HfO2 on the In-terminated InAs(001) surface, As atom (bonded to 1 Si at 2.42 Å and 3 In at 2.67 to 2.74 Å; bonded to the added Si; 1.9 Å into the InAs from the interface) at an In dangling bond (backed by two As and one O) with Si in place of the In (charge +1; spin moment 1 μB; 0.1 Å into the InAs from the interface) in a stack; HSE06 hybrid DFT (remark: one small model of the interface); IAO partial charge on As in the ground state: -0.26 e